- aluminum niobate (AlNbO₄) (space group F4̄3m, no. 216): SOGGA ΔE (vs. C2/m phase) 128.7 meV per atom